r2SCAN+rVV10 predicts that Pb single atom on a free-standing 1H-WSe₂ monolayer with a single O-for-Se substitution in the top Se layer (where it lands from below) (remark: this method missed its lab check) has an out-of-plane position relative to the sheet center plane of -4.51 Å.

r2SCAN+rVV10 predicts that one V atom on free-standing monolayer h-BN with a 21.8° tilt boundary of pentagons and heptagons, with N-N bonds (where it lands from below) (remark: this method missed its lab check) has an out-of-plane position relative to the sheet center plane of -2.40 Å.

r2SCAN+rVV10 gives single Zr atom on suspended single-layer 1H-MoSe₂ with one V_Se in the top face (at the transition state for passing through) (remark: the highest hop lies on one face, not in the crossing) an out-of-plane position relative to the sheet center plane of -3.35 Å, a q_Bader(Zr) of 1.21 e, a Hirshfeld atomic spin moment, Zr of 1.78 μB, a N↑ − N↓ of 4 μB, a shortest Zr-Se distance of 2.53 Å and a shortest Zr-Mo distance of 3.45 Å.

r2SCAN+rVV10 predicts that Cd single atom on a free-standing 1H-MoSe₂ monolayer with a single O-for-Se substitution in the top Se layer (where it lands from below) (remark: this method missed its lab check) has an out-of-plane position relative to the sheet center plane of -4.57 Å.

r2SCAN+rVV10 predicts that one Nb atom on free-standing monolayer 1H-MoTe2 with one Te vacancy in the upper face (at the transition state for passing through) (remark: the top is a crossing of two electronic states) has an out-of-plane position relative to the sheet center plane of -3.27 Å, a q_Bader(Nb) of 0.80 e, a Hirshfeld atomic spin moment, Nb of 2.65 μB, a N↑ − N↓ of 3 μB, a shortest Nb-Te distance of 2.71 Å and a shortest Nb-Mo distance of 3.17 Å.

rev-vdW-DF2 gives Ca single atom on a free-standing 1H-TaS₂ monolayer with a single O-for-S substitution in the top S layer (at the transition state for passing through) an out-of-plane position relative to the sheet center plane of 0.02 Å, a q_Bader(Ca) of 1.36 e, a Hirshfeld atomic spin moment, Ca of 0.00 μB, a N↑ − N↓ of 0.0 μB, a shortest Ca-O distance of 2.19 Å and a shortest Ca-S distance of 2.59 Å.